Simulation summary

With DFT-PBEsol, we obtain for Pca2₁ ZrO2 with 12.5% In on cation sites, compensated by vacancies on 3.12% of O sites (no applied stress, one SQS realization with cell contents Zr28In4O62) (remark: not checked against measurements) a BH of 190 GPa and a Hill average of the shear modulus, μH of 85 GPa.
With CCSD(T)//ωB97X-D3(BJ), we obtain for the gas-phase dissociative ionization e⁻ + IrO2Cl2 → IrOCl2 + O⁺ + 2 e⁻ (remark: not checked against measurements; some of this molecule's thresholds have a large triples correction) a 0 K thermochemical threshold energy of 16.68 eV.
With PBEsol (partly with r²SCAN force constants) + T-matrix and Boltzmann transport, we obtain for a lithium-on-carbon substitution in 4H-SiC (4H phase, Li displaced from the quasi-cubic C site into an interstitial-vacancy-like geometry, +3 charge state, 1×10²⁰ defects per cm³, without phonon-electron scattering, isotropic average) (remark: the same calculation in r2SCAN missed its lab check on dopants that give free carriers; the defect's scattering is probably a little low; from a small supercell, whose images affect the defect strongly) a LTC at room temperature with a 20 nm boundary MFP of 22.8 W/m-K, a LTC at room temperature with a 100 nm boundary MFP of 44.7 W/m-K and a LTC at room temperature with a 1000 nm boundary MFP of 73.3 W/m-K.
With HISS, we obtain for a beryllium-on-hafnium substitution in m-HfO2 (total spin moment of 0 μB in the 0 charge state and 1 μB in the -1 charge state, with a metastable structure in the -1 charge state) (remark: it has rearranged away from the named sites; the same atoms are lower as another defect; one charge is never the lowest (negative U); this method missed its lab check) a (0/-) acceptor level above the valence band of 2.42 eV and a (0/-) acceptor level below the conduction band of 4.15 eV.
With r²SCAN-D4//ωB97X-D3(BJ), we obtain for gaseous CFCl (name: chlorofluoromethylene) an adiabatic ionization potential of 9.83 eV.
With DFT-r2SCAN, we obtain for V_O + H near the interface of a-Al2O3 on a-SiO2 (depth in a-Al2O3 = 1.2 Å, relative to interface 1) (remark: one site in one model; a nearby site is lower; a lower state of another sort isn't counted; includes a wider rearrangement of the stack; a lower structure may be missing; the passivant doesn't stay bonded at the defect; not checked against measurements) a hydrogen binding energy (positive when bound, relative to the free atom) for EF at the top of the valence band of amorphous Al2O3 of 3.53 eV.
Calculations on an In atom (neighbours O at 2.05, 2.09, 2.11, 2.15 and 2.49 Å; nearest metal Ga at 3.04 Å; 3.69 Å from the defect) at an O vacancy holding one H (charge 0; as H on metal; the missing O was bonded to 2 In and 1 Zn; nearest metals Zn at 1.9 Å, In at 2.2 Å, In at 2.2 Å, In at 3.2 Å and Zn at 3.2 Å) in low-density a-InGaZnO4 (ρ = 5.53 g/cm³) with HSE06 on r²SCAN geometries (remark: not checked against measurements; a learned potential made the glass; it may ionize in a larger cell; this method's Ga and In couplings were 30 to 70% too small in two measured radicals; the isotropic part lacks core polarization; this form is never the stable one in HSE06) yield an a_iso(¹¹⁵In) of 55.4 MHz, a principal ¹¹⁵In hyperfine coupling constant of least magnitude of 53.9 MHz, a ¹¹⁵In hyperfine coupling tensor principal component (intermediate in magnitude) of 54.2 MHz and a largest-magnitude principal value of the ¹¹⁵In hyperfine tensor of 58.1 MHz.
Calculations on PH_ads → H_ads + P_ads on NiSi2(111), Si-terminated with harmonic transition-state theory on rev-vdW-DF2 (remark: this method missed its lab check on barriers) yield a log10(kf/s⁻¹) at 200 °C of 12.0, a log10(kf/s⁻¹) at 300 °C of 12.2, a log10(kf/s⁻¹) at 400 °C of 12.3 and a common logarithm of the rate constant of the back reaction in s⁻¹ per site, at 300 °C and unit coverages of 7.8.
Calculations on the gas-phase dissociative ionization e⁻ + SiHMe(OEt)2 → SiH(OEt)2⁺ + CH3 + 2 e⁻ with B2GP-PLYP-D3(BJ)//ωB97X-D3(BJ) (remark: not checked against measurements) yield a 0 K thermochemical threshold energy of 10.03 eV.
Calculations on a single Li adatom on suspended single-layer 1H-MoS2 containing one S vacancy in its upper face, at 4% biaxial tension with HSE06+rVV10 on r²SCAN+rVV10 geometries (remark: the same calculation in r2SCAN+rVV10 missed its lab check) yield an Eb at the lowest-energy site, relative to the free atom (positive = bound) of 3.38 eV, a saddle-point energy for passing through, measured from the free-atom limit of -0.24 eV, an energy of the most strongly bound site measured from the adatom state on the pristine sheet of -0.75 eV and a transition-state energy of through-layer migration, adatom on the pristine layer as reference of 2.39 eV.
Calculations on the 10-cation-layer free-standing (110) slab of NaCl-type MgO (Fm-3m) (1 adsorbed H2O per face in a 2×2 cell (50 Å²)) with LDA on r²SCAN+rVV10 geometries (remark: not checked against measurements) yield an energy relative to the bulk rock salt (Fm-3m) phase and free H2O at 0 K of 255.3 meV per cation.
Calculations on Pca2_1 HfO2:(Y,Si) with 12.5% Y and 6.25% Si on the cation sublattice and 3.12% charge-compensating V_O on the O sublattice (unstressed, one Hf26Y4Si2O62 special quasi-random structure, single-domain, long axis labelled 1, positive 3 along the polarization relative to the fluorite parent phase) with DFT (LDA) (remark: not checked against measurements) yield a piezoelectric modulus e31 of -1.42 C m⁻², a piezoelectric modulus e32 of -1.41 C m⁻², a piezoelectric modulus e15 of -0.01 C m⁻² and a piezoelectric modulus e24 of 0.77 C m⁻².
Calculations on F on O's site in amorphous In-Ga oxide (In:Ga = 1:1) (at an O site originally bonded to Ga at 1.83 Å, In at 2.09 Å, In at 2.10 Å) with DFT-r2SCAN (remark: a learned potential made the glass; not checked against measurements; one site in one model; in a larger cell the conduction band may take its electrons; the ion has left its site, so it's more like an interstitial near a neutral vacancy) yield a (+/-) transition level below the conduction band of -0.82 eV.
With DFT-HSE06, we obtain for an O atom (bonded to 2 Al at 1.79 to 1.80 Å, 1 Zn at 2.02 Å and 1 In at 2.41 Å; 3.2 Å from the defect's centre; 0.7 Å into the amorphous In3GaZn2O8 from the interface) at an O vacancy with added NH (charge +3; spin moment 1 μB; 1.0 Å into the amorphous In3GaZn2O8 from the interface) in a stack of amorphous In3GaZn2O8 with an amorphous Al2O3 overlayer (remark: one small model of the interface; includes a wider rearrangement of the stack; atoms move off their sites) an O IAO charge (ground state) of -0.96 e.
With harmonic transition-state theory on rev-vdW-DF2, we obtain for AlH2Cl(ads) → AlH2(ads) + Cl(ads) on Al-terminated RuAl(100) (remark: this method missed its lab check on barriers) a log10(kf/s⁻¹) at 200 °C of 7.5, a log10(kf/s⁻¹) at 300 °C of 8.4, a log10(kf/s⁻¹) at 400 °C of 9.0, a common logarithm of the rate constant of the back reaction in s⁻¹ per site, at 300 °C and unit coverages of 9.5 and a reactive sticking coefficient at 300 °C (log10) of 0.0.
Calculations on oxygen vacancy in amorphous mixed In–Zn oxide, metal ratio In:Zn = 1:1 (averaged over 3 sites, each O site surrounded by 2 In + 1 Zn, Fermi level at the conduction band minimum, referenced to ½O2) with DFT-HSE06 (remark: a learned potential made the glass; not checked against measurements; some of its traps are shallow in r2SCAN, and may ionise in a larger cell) yield an E_form, charge state 0 of 2.94 eV.